{"compound": "SiHOCH3* → SiOCH3* + H* elementary reaction on Si-terminated ZrSi2 ((021) facet, axes c < a < b)", "method": "rev-vdW-DF2", "remark": "the barrier may be too low, as DFT didn't follow the whole path", "Si-H bond length in the transition state (breaking bond) [Å]": 2.08, "modulus of the imaginary harmonic frequency of the transition structure on a rigid slab [cm-1]": 682, "net charge on the adsorbate at the saddle point (Bader partitioning) [e]": -0.49, "ZPE correction to the forward barrier [eV]": -0.09}
{"compound": "elementary step SiH2I2* → SiHI2* + H* on the Si-terminated (10-12) surface of NbSi2 at a preadsorbed Si coverage of 13.7 nm⁻²", "system": "1.53 nm² cell", "method": "rev-vdW-DF2", "remark": "the layer has a lower arrangement that the search missed", "Si-H bond length in the transition state (breaking bond) [Å]": 1.66, "modulus of the imaginary harmonic frequency of the transition structure on a rigid slab [cm-1]": 102, "net charge on the adsorbate at the saddle point (Bader partitioning) [e]": -0.28, "ZPE correction to the forward barrier [eV]": -0.09}
{"compound": "surface reaction Si3H8* → SiH3SiHSiH3* + H* on silicon-terminated TaSi2(10-12) precovered with 3.9 N(CH3)2/nm²", "system": "1.53 nm² cell", "method": "rev-vdW-DF2", "remark": "the saddle has no imaginary mode on a rigid slab; the layer rearranges into a higher form than its reference, and a lower one may exist; the saddle is mainly another motion than the bond's breaking", "Si-H bond length in the transition state (breaking bond) [Å]": 1.70, "net charge on the adsorbate at the saddle point (Bader partitioning) [e]": -0.83, "ZPE correction to the forward barrier [eV]": -0.04}
{"compound": "reaction SiH3N(CH3)2* → SiH2N(CH3)2* + H* on Co/Si-terminated CoSi(100) precovered with 1.9 (Cp) per nm²", "system": "1.56 nm² cell", "method": "rev-vdW-DF2", "Si-H bond length in the transition state (breaking bond) [Å]": 2.17, "modulus of the imaginary harmonic frequency of the transition structure on a rigid slab [cm-1]": 411, "net charge on the adsorbate at the saddle point (Bader partitioning) [e]": -0.20, "ZPE correction to the forward barrier [eV]": -0.05}